Calculated properties

compound  space group  case  theory  average volume per atom [A^3/atom]
InSc2YN4  P4/mmm, tetragonal  +1% (001) biaxial strain  GGA-PBEsol  12.6